monoclinic Cd6 K1 O24 P7 (No. 11)
functional: r²SCAN
net magnetic moment: 0.00 μB/atom

hexagonal ordered GeTe₀.₅Se₀.₅ (No. 186)
functional: r2SCAN+rVV10
density: 5.62 g/cm³
energy above competing phases: 14 meV/atom
cohesive energy: 3.47 eV/atom

monoclinic P4 Pd1 S5 (No. 11)
functional: r2SCAN, of the electrons alone, at long wavelengths
birefringence: 0.324
refractive index: 2.503

NaInTe2 (I4/mcm)
functional: r2SCAN+rVV10
density-of-states mass of the electrons: 0.25 mₑ
electron mass in the lightest direction: 0.23 mₑ
electron mass in the heaviest direction: 0.27 mₑ
electrons' distance to the next band at their edge: 2.44 eV
density-of-states mass of the holes: 1.74 mₑ
hole mass in the lightest direction: 0.47 mₑ

LiSi2As3 (Cc), temperature: 300, grain: 50
functional: r²SCAN
lattice thermal conductivity in its best direction at 300 K by the Boltzmann equation in r2SCAN: 17.35 W/(m K)
mean lattice thermal conductivity with one isotope of each element at 300 K by the Boltzmann equation in r2SCAN: 15.56 W/(m K)
share of the heat-carrying phonons' scattering that is by four-phonon collisions at 300 K by the Boltzmann equation in r2SCAN: 11 %
free path beyond which half of the heat is carried at 300 K by the Boltzmann equation in r2SCAN: 167.0 nm
share of the lattice thermal conductivity in r2SCAN at 300 K that is left in grains of 50 nm: 33 %

rhombohedral Ag1 Ca1 I3 (No. 167)
functional: r2SCAN+rVV10
net magnetic moment: 0.00 μB/atom

normal spinel MgAl₂O₄
functional: HSE
calculated least direct gap: 7.19 eV

NaNdO2 (I41/amd)
functional: r²SCAN
electronic permittivity: 3.66
lowest optical vibration at Γ: 78 cm⁻¹
highest vibration at Γ, with the longitudinal shift: 570 cm⁻¹
mean frequency of the polar vibrations: 121 cm⁻¹